DFT results

When Hf3VS8 (C2/m) is calculated with r2SCAN+rVV10, the atomic volume is 22 Å³ per atom. We ran DFT (r2SCAN) on Ca2ZnCrN4 (Pmn21) and found that its atomic volume is 13 Å³ per atom.